DFT results

## VS₂O₈Cl (C2/m, monoclinic)
hybrid DFT (HSE06) results
largest magnitude of the magnetisation integrated over one Cl-centred atomic sphere: 0.84 μB
largest magnitude of the magnetisation integrated over one V-centred atomic sphere: 0.83 μB